## HfZrSe4 in C2/m
PBE+D3(BJ) results
volume: 24.3 Å³/atom

## Cu2AsF in P-4m2
DFT-PBEsol results
lowest optical phonon at the zone centre (negative if imaginary): 40.74 cm⁻¹